Simulation summary

Q: What does RPBE give for tin incorporated on the molybdenum sublattice at the [1-10]-axis (112) symmetric tilt grain boundary of C11b-phase MoSi2 (1.22 solute atoms per nm²) (remark: not checked against measurements)?
A: The segregation energy relative to the equivalent site in bulk MoSi2 (negative if bound), most stable site is -2.70 eV.